Computed values

Cd2CrO4 in I4/mmm, pressurized to 15 GPa / DFT (PBEsol) / magnetization M: 0.26 μB per atom
TlFeO3 in R-3c / DFT (PBE) / average nearest-neighbor distance ⟨dNN⟩: 2.033 angstrom / a-axis lattice constant: 5.444 angstrom / length of lattice vector c: 13.27 angstrom / average nearest-neighbor distance at the 6-coordinate Fe site: 1.979 angstrom
CdO2Zn in P3m1, +1.5% isotropic strain within the (0001) plane / SevenNet-0+D3(BJ) (machine-learned potential) / E(ε) − E(0): 2.658 meV per atom / mean in-plane normal stress in the tension-positive convention: 1.977 GPa
H6TiZn in Imma / PET-OMat-S (machine-learned potential) (remark: doubtful: it relaxed to a cell whose proportions differ from the given one's by over 8%) / atomic volume: 9.2 Å³/atom